YRu3AlSn [P-6m2], cadmium on the aluminum site, sublattice concentration 1/6 by r2SCAN -> ΔE_sub 2.1 eV
Y3PtIn3Sn2(10-10) surface [P-62m], 6.5 Å thick film by PBEsol (remark: doubtful) -> work function 3.6 eV
LaYNi4Sn2 [P-6m2] by PBEsol (remark: without LO-TO splitting) -> highest-frequency Γ mode without LO–TO splitting 217 cm^-1
As2SSe2 [C2/m] by rev-vdW-DF2 -> calculated band gap 0.3 eV; vs lab value: As2SSe2 (amorphous): optical gap = 1.62 eV (298 K, glass; edge at 15% transmission, 0.178 cm thick (absorption about 8 cm-1), optical transmission)
ordered Cd0.25Mg0.375Hg0.125Zn0.25S [C2] by r2SCAN -> hole effective mass (harmonic mean over directions) 0.479 m0, mixing energy relative to CdHg2ZnS4 and CdMg2ZnS4 in the C2 structure -0.086 meV/atom
LiOsCl6 [C2/m] by r2SCAN+rVV10 -> unit cell dimension a 6.153 angstrom, length of lattice vector b 10.47 angstrom, lattice parameter c 6.068 angstrom
ordered RbTe0.5Se0.5S2 [P1] by LDA -> enthalpy of formation -0.7 eV atom⁻¹
Na2LiTlCl6 [R3], neutral chlorine vacancy (site 1 of 2), 40-atom supercell, elemental reference states by r2SCAN -> E_form 2.0 eV
ZrS [P4/nmm] by HSE06 -> calculated band gap 0.0 eV; vs lab value: ZrS (NaCl type, Fm-3m): band gap = 0 eV (a metal, no gap)
CuInGa3(1 0 0) surface [P2_1/m], 11.9 Å thick film by r2SCAN -> surface energy σ 0.7 J/m2
PtCu3 [R-3m] by r2SCAN -> electronic DOS in a window of about ±0.2 eV centered on the Fermi energy 0.339 states/eV per atom
HfZr2TaSe8 [C2/m], chlorine on the selenium site (site 4 of 4), sublattice concentration 1/16 by mBEEF (remark: doubtful: it includes the strain energy of another functional's geometry) -> ΔE_sub -0.6 eV
Ba2CuZn(11-20) surface [R3m], 6.7 Å thick film by r2SCAN+SOC -> work function 2.4 eV
Cs2PtCl2Br2 [Pmm2], selenium on the bromine site, sublattice concentration 1/8 by HSE03 (remark: doubtful) -> calculated largest gap near E_F 1.244 eV
BaHfSn2O7 [C2] by mBJ -> effective mass of electrons 0.54 m0
BaPdZnAl [R3m] by PBEsol (remark: without LO-TO splitting) -> highest-frequency Γ mode without LO–TO splitting 287 cm^-1